* α-Al$_{2}$O$_{3}$, vacancy–lanthanum defect pair (V$_\text{O}$–La$_\text{Al}$), charge -1, spin 1/2, about C1 symmetry, nucleus: Al with 5 O at 1.85 to 2.08 Å, 2.85 Å from the atom with the most spin: DD-PBE0 on HSE06 geometries ²⁷Al quadrupolar coupling constant -12.4 MHz, atomic spin population (Voronoi partitioning) 0.089 electrons
* Al1 N1, zirconium–zirconium defect pair (Zr$_\text{Al}$–Zr$_\text{Al}$), charge -1, spin 1/2, about Cs symmetry, nucleus: Al with 4 N at 1.88 to 1.90 Å, 5.4 Å from the atom with the most spin, mean of 2 alike: hybrid DFT (HSE06) ²⁷Al quadrupolar coupling constant 1.75 MHz, asymmetry of the EFG tensor 0.24, atomic spin population (Voronoi partitioning) 0.002 electrons, integrated s spin density inside the atomic PAW sphere 0.001 electrons, p-orbital spin population in the atom's PAW sphere 0.001 electrons
* monoclinic HfO$_{2}$ (No. 14), tin–aluminum defect pair (Sn$_\text{Hf}$–Al$_\text{Hf}$), charge 0, spin 1/2, about C1 symmetry, nucleus: Al with 6 O at 1.85 to 2.11 Å, part of the defect, 2.11 Å from the atom with the most spin: PBEsol on HSE06 geometries (remark: a lower, rearranged state exists) ²⁷Al quadrupolar coupling constant 5.32 MHz, atomic spin population (Voronoi partitioning) -0.006 electrons